Mg₃CdHf₄Co₆ (space group Pm, No. 6) by rVV10 => formation energy from the elements -0.06 eV/atom
ZrSn₂S₄Se₂ (space group Cm, No. 8), +2.4% uniaxial deformation along [010], cell otherwise fixed by LDA => computed band gap 0.48 eV
Ti₂Rh₄NiPd (space group Cmmm, No. 65) by PET-OMat-S (machine-learned potential) => mean atomic volume 14.0 Å3/atom
Cd₆S₄SeTe (space group Cm, No. 8) by PET-OMat-S (machine-learned potential) => minimum optical phonon frequency ω_min at the Γ point (imaginary modes negative) 27.06 cm^-1
Zn4Ag4Bi3Sb (space group I4mm) by HSE06 (remark: doubtful: it relaxed to a cell whose proportions differ from the given one's by over 8%) => mean atomic volume 21.7 Å3/atom
stannite-type Cu₂CdGeTe₄ by HSE06 => mean atomic volume 28.9 Å3/atom
KAg3ZrSe2S2 (space group Cmm2) by r2SCAN => me* 0.30 m_0
Cd₃Al₂S₅Se (space group R3, No. 146) by r2SCAN => formation energy from the elements -0.98 eV/atom
Nb₃VO₈F₄ (space group Pmm2, No. 25) by PBEsol => directional harmonic mean hole mass ⟨1/mh*⟩⁻¹ 1.615 m_0
SrMgPF (space group P4/nmm, No. 129) by r2SCAN+rVV10 => crystallographic density Dx 3.435 g/cm^3, nearest-neighbor distance averaged over all atoms 2.526 Å, unit-cell edge length a 4.173 Å, unit cell dimension c 8.989 Å, ⟨d⟩ from the Sr site to its 4 NNs 2.483 Å
Rh2O3(II)-type In₂O₃, [001]–[010] shear strain: +3.6% by PET-OMAD-S (machine-learned potential) => E_strained − E_unstrained 2.903 meV per atom, stress in shear 2.088 GPa
cubic V₃Si, +1% uniaxial strain parallel to [110] by rSCAN => electronic DOS in a window of about ±0.2 eV centered on the Fermi energy 1.418 states/eV per atom